Simulation summary

When BaZnIn3 in #107 is calculated with r2SCAN, the density of states at the Fermi energy is 0.37 per eV per atom.

When Ni2Pt3O8 in #12 is calculated with r2SCAN+U, the bulk-to-shear modulus ratio is 2.46, the longitudinal wave velocity is 4.95 km s⁻¹, the shear-wave speed c_s is 2.54 km s⁻¹, the average sound velocity is 2.85 km s⁻¹, the Debye temperature is 378 K and the lower limit of lattice thermal conductivity is 1.1 W/(m·K).

We ran r2SCAN on Rb2AcF6 in #71 and found that its net magnetization is 0.11 μB/atom.

When HfTiPd4 in #12 is calculated with r2SCAN, the ρλ along the worst axis is 19.2 ×10⁻¹⁶ Ω m².

When La4Ni2GaGe4 in #12 is calculated with r2SCAN, the elastic constant C11 is 137 GPa, the elastic constant C12 is 71.2 GPa, the elastic constant C13 is 32.3 GPa, the elastic constant C22 is 140 GPa, the elastic constant C23 is 46.0 GPa and the elastic constant C33 is 123 GPa.

When Mg3Rh4Si in R-3m is calculated with r2SCAN, the C_abs/V of a small sphere in water (400–700 nm) is 21 μm²/μm³ and the C_abs/V of a small sphere in water (700–1350 nm) is 6.9 μm²/μm³.

When RbMgH3 in #166 is calculated with r2SCAN shifted to the HSE06 gap, the zero-frequency electronic refractive index is 1.74, the optical dielectric constant is 3.01, the refractive index n (λ = 589 nm) is 1.78, the birefringence in the long-wavelength limit is 0.013, the optical anisotropy Δn (589 nm) is 0.016 and the Abbe coefficient is 25.

We ran r2SCAN on Li3Pb2NpS6 in C2/m and found that its net magnetization is 0.00 μB/atom.